crystal  space group  case  method  volume per atom [A^3/atom]
cubic ordered Al$_{0.75}$Ga$_{0.25}$As  P$\bar{4}$3m  (111)-plane biaxial strain: -0.75%  revPBE+D3(BJ)  22.0
tetragonal Pd$_4$Se (palladium selenide)  P$\bar{4}$2$_1$c  uniaxial [001] strain of +1.5%  r2SCAN  15.9